First-principles data

We ran DFT (PBEsol) on substitutional erbium in c-Si (charge -1, Er relaxed off the site) (remark: from a small supercell, whose images affect the defect strongly; rough, as it relaxed to another structure than r2SCAN's; that move may be an artifact of one k-point; rough, as its distortion may be an artifact of one k-point) and found that its on-site force constant of Er (softest direction) is 4.2 eV/Å², its on-site force constant of Er (intermediate direction) is 5.8 eV/Å² and its on-site force constant of Er (stiffest direction) is 11.2 eV/Å².